{"formula": "Ba3I5Cl", "sg": "C2/m", "xc": "PBE", "formation energy from the elements [eV per atom]": -2.0}
{"formula": "MgBe2As2", "sg": "P-3m1", "case": "start: r²SCAN", "xc": "GW (G0W0 from r²SCAN)", "theoretical E_gap [eV]": 1.4}
{"formula": "LiMg4B3N6", "sg": "Im-3m", "xc": "r2SCAN", "formation energy from the elements [eV per atom]": -0.9}
{"formula": "Pd3H2", "sg": "P-3m1", "xc": "r2SCAN", "formation energy from the elements [eV per atom]": -0.1}